First-principles data

hydroxylated (0001) surface of hexagonal La$_{2}$O$_{3}$ with 10.0 OH groups per nm², reaction C6H6N* + H* → aniline at a full inhibitor layer of aniline (bound by aniline + OH* → C6H6N* + H2O; 3.3 per nm²), 1.20 nm² cell | transition-state theory on ωB97M-V//r2SCAN+rVV10 (remark: r2SCAN+rVV10 missed its lab check on layers' densities and losses; the slab has a lower form; the surface has many forms, and lower ones may exist) | Arrhenius activation energy of the forward reaction (250 °C) 0.82 eV | log10 of the rate constant of the forward reaction in s⁻¹ (250 °C) 5.4 | log10 of the reverse rate constant in s⁻¹ (250 °C) 11.1
(OH + H)/Si(100)-(2×1) (1 OH and 1 H per dimer, all OH on the same side of the row), reaction Si-H* + MoCl5 → Si-MoCl4* + HCl, 1.18 nm² cell | HSE06-D3(BJ)//r2SCAN+rVV10 (remark: r2SCAN+rVV10 missed its lab check on barriers; a lower path may exist; a lower, reacted state exists; includes a surface proton's move; its electronic state is in doubt) | activation barrier (from the adsorbed state) 1.40 eV
bare Ru(0001), reaction [C4H7O2]* + Ru(tmm)(CO)3 → [C4H7O2]Ru(tmm)(CO)2* + CO (Ru(tmm)(CO)3 = tricarbonyl(trimethylenemethane)ruthenium) at a full inhibitor layer of butanoic acid (bound by nPrCOOH → C4H7O2* + ½ H2; 6.3 per nm²), less one molecule per cell,, 1.57 nm² cell | rev-vdW-DF2//r2SCAN+rVV10 (remark: not checked against measurements; from a constrained structure, not a true saddle) | transition-state energy (relative to the separated reactants) 5.13 eV | activation barrier (from the adsorbed state) 5.42 eV
clean (111) face of CoSi$_{2}$ exposing a Si-Co-Si triple layer, reaction MoCl5 → MoCl4* + Cl* at a full inhibitor layer of (dimethylamino)trimethylsilane (bound by SiMe3(NMe2) → SiC5H14N* + H*; 2.7 per nm²), less one molecule per cell,, 1.10 nm² cell, gas at 10 Pa | transition-state theory on optB88-vdW//r2SCAN+rVV10 (remark: not checked against measurements; from a constrained structure, not a true saddle; the adsorbed precursor is ionized, so this holds only at about one per cell; the product can fall back, so it assumes a further step that takes 1 s; with estimated vibrations) | log10 of the net rate per site in s⁻¹, ignoring competing reactions (250 °C) 4.1 | log10 of the net rate per site in s⁻¹, ignoring competing reactions (400 °C) 2.3 | log10 of the net rate per site in s⁻¹, ignoring competing reactions (550 °C) -0.7
amorphous HfO$_{2}$ film surface with an areal OH density of 6.7/nm², reaction LaCp3 → La(C5H5)2* + C5H5* (LaCp3 = tris(cyclopentadienyl)lanthanum), 1.19 nm² cell | optB88-vdW//r2SCAN+rVV10 (remark: r2SCAN+rVV10 missed its lab check on barriers; one patch of a glass that a learned potential made) | activation barrier (from the adsorbed state) 0.70 eV | transition-state energy (relative to the separated reactants) -0.97 eV
bare Cu(111) versus α-cristobalite SiO2(101) with 4.9 single silanols per nm², initial uptake of tetrakis(ethylmethylamido)hafnium with no inhibitor, precursor at 10 Pa | transition-state theory on optB88-vdW//r2SCAN+rVV10 (no better than guessing on published processes) (remark: r2SCAN+rVV10 missed its lab check on sticking probabilities; first steps on ideal surfaces, not a film's selectivity; this approach missed its lab check on selectivity; uptake on Cu(111) may be too high; uptake on hydroxylated cristobalite may be too high) | log10 of the uptake rate on Cu(111) over that on hydroxylated cristobalite (150 °C) 0.0 | log10 of the uptake rate on Cu(111) over that on hydroxylated cristobalite (250 °C) 0.0 | log10 of the uptake rate on Cu(111) over that on hydroxylated cristobalite (350 °C) -0.3
Mo(cht)(CO)3-dosed a-TiO2, 4.1 OH/nm², i.e. O-H* + Mo(cht)(CO)3 → O-Mo(CO)3(cht·H)*, H2 adsorbed, 1.46 nm² cell, gas at 10 Pa | transition-state theory on HSE06-D3(BJ)//r2SCAN+rVV10 (remark: not checked against measurements; one patch of a glass that a learned potential made) | log10 of the equilibrium fractional coverage by the intact molecule, ignoring reactions (250 °C) -8.6
α-cristobalite SiO2(101) with 4.9 Si-H per nm², (cyclopentadienyl)tris(dimethylamido)hafnium adsorbed, 1.63 nm² cell | transition-state theory on r2SCAN+rVV10 (remark: not checked against measurements) | log10 of the rate constant of molecular desorption in s⁻¹ (150 °C) 12.6
Si0.5Ge0.5(100), with OH on each dimer's Si and H on its Ge, on alternate sides of the row, tricarbonyl(trimethylenemethane)ruthenium adsorbed on a full inhibitor layer of (dimethylamino)trimethylsilane (bound by SiMe3(NMe2) + H* → SiC3H9* + C2H7N; 3.3 per nm²), 1.22 nm² cell | transition-state theory on optB88-vdW//r2SCAN+rVV10 (remark: not checked against measurements; one random arrangement of the alloy; with estimated vibrations) | log10 of the rate constant of molecular desorption in s⁻¹ (150 °C) 11.4 | log10 of the rate constant of molecular desorption in s⁻¹ (250 °C) 12.6
clean W(110) surface, WF6 adsorbed on a full inhibitor layer of bis(dimethylamino)dimethylsilane (bound by SiMe2(NMe2)2 → SiC4H12N* + C2H6N*; 1.3 per nm²), less one molecule per cell,, 1.48 nm² cell | rev-vdW-DF2//r2SCAN+rVV10 (remark: not checked against measurements) | molecular adsorption energy (negative if bound) -2.35 eV
clean (100) surface of TiN, tris(methylcyclopentadienyl)yttrium adsorbed on a full inhibitor layer of aniline (bound by aniline → C6H6N* + ½ H2; 4.5 per nm²), 1.78 nm² cell | rev-vdW-DF2//r2SCAN+rVV10 (remark: not checked against measurements) | molecular adsorption energy (negative if bound) -0.47 eV
wurtzite CoO(0001) with 5.7 bridging OH per nm² (a model of cobalt's native oxide), carrying the product of MoOF4 → MoOF3* + F*, H2 adsorbed, 1.40 nm² cell | transition-state theory on r2SCAN+rVV10 (remark: not checked against measurements; the precursor's own reaction is doubtful) | Arrhenius activation energy of molecular desorption (250 °C) 0.00 eV | log10 of the prefactor of molecular desorption in s⁻¹ (250 °C) 12.9 | log10 of the rate constant of molecular desorption in s⁻¹ (150 °C) 12.8 | log10 of the rate constant of molecular desorption in s⁻¹ (250 °C) 12.9 | log10 of the rate constant of molecular desorption in s⁻¹ (350 °C) 12.8 | log10 of the rate constant of molecular desorption in s⁻¹ (450 °C) 12.8
β-Si3N4(0001) with 6.0 Si-H and 6.0 NH per nm², tetrakis(dimethylamido)hafnium adsorbed, 1.50 nm² cell | r2SCAN+rVV10 | shortest distance from the molecule's Hf to the surface's N 3.13 Å | net Bader charge of the adsorbed molecule 0.01 e
clean Cu(111) surface, reaction C4H9S* → C4H9* + S* at a full inhibitor layer of butanethiol (bound by BuSH → C4H9S* + ½ H2; 6.1 per nm²), 1.48 nm² cell | transition-state theory on r2SCAN+rVV10 (remark: this method missed its lab check on layers' densities and losses; the product can fall back, so it assumes a further step that takes 1 s; the products may lie far above their lowest places; with estimated vibrations) | log10 of the net rate per site in s⁻¹, ignoring competing reactions (150 °C) -16.2
molybdenum (110) surface with an ordered (2×1) oxygen adlayer in three-fold hollows at half-monolayer coverage, tetrakis(ethylmethylamido)hafnium adsorbed, 1.12 nm² cell | r2SCAN+rVV10 (remark: not checked against measurements; crowded by its periodic images) | molecular adsorption energy (negative if bound) -2.92 eV
F-terminated amorphous Al$_{2}$O$_{3}$ (7.2 F nm⁻²), reaction Mo(PhEt)2 → Mo(PhEt)* + PhEt (Mo(PhEt)2 = bis(ethylbenzene)molybdenum), 2.22 nm² cell | HSE06-D3(BJ)//r2SCAN+rVV10 (remark: r2SCAN+rVV10 missed its lab check on barriers; a higher saddle may lie on the way; a lower path may exist; a structure isn't fully relaxed; its electronic state is in doubt; one patch of a glass that a learned potential made; the saddle covers only part of the step; the slab has a lower form) | transition-state energy (relative to the separated reactants) 1.14 eV